Simulation summary

MnFeCo6 in Pmm2, orthorhombic, superlattice with 2/2 periodicity; MEAM (force field); cell volume per atom: 11.2 Å3/atom
CdMgTe2 in I-42d; GGA-PBEsol; cell volume per atom: 33.8 Å3/atom